PBE gives ordered HgS0.5Se0.5 (P3m1) a lattice parameter along the a axis of 4.338 angstrom, a unit-cell parameter c of 7.103 angstrom, a density of 7.348 g/cm³ and a mean nearest-neighbour (NN) spacing of 2.632 angstrom.
GW (G₀W₀@LDA) gives CsCl-type caesium bromide a calculated energy band gap of 6.49 eV. Experiment gives it a band gap of 7.3 eV (CsCl type, mostly low-temperature values).